compound	space group	system	theory	volume per atom [Å³ per atom]
cubic Hf2C	#227	-	DFT (PBEsol)	16.1
rhombohedral Hf2Fe3As2	#160	-	DFT (r2SCAN)	14.2
NbZnCd2	P4/mmm	-	DFT (PBEsol)	17.5
tetragonal SrMg2SnGe	#107	1:1 superlattice	DFT (r2SCAN)	25.7
tetragonal Pt2Ni	#139	-	DFT (LDA)	13.2
trigonal SrCaAg2As2	#164	-	PET-OMAD-S (machine-learned potential)	22.8
SrLu2H8	P4/mmm	-	PET-OMAD-S (machine-learned potential)	13.0
tetragonal Mg2GeSiN4	#82	-	PET-OMat-S (machine-learned potential)	11.4
tetragonal Ta4W2TiAl	#123	1:1 superlattice	r²SCAN+SOC	17.0
rhombohedral GaBiAl2O6	#146	2:2 superlattice	DFT (PBEsol)	10.1
cubic GdAl2	#227	-	MACE-MPA-0 (machine-learned potential)	20.6
monoclinic ScInTeSe	#6	2:2 superlattice	PET-OMat-S (machine-learned potential)	31.3
tetragonal Pt3Rh3Mg4In2	#123	1:1 superlattice	DFT (PBEsol)	15.6
tetragonal Ti6TlInN2	#123	1:1 superlattice	PET-OMat-S (machine-learned potential)	14.9
monoclinic Pd3Pt3Cu4	#13	2:2 superlattice	hybrid DFT (HSE06)	13.9
tetragonal Ti2MoCo	#123	-	DFT (PBEsol)	14.0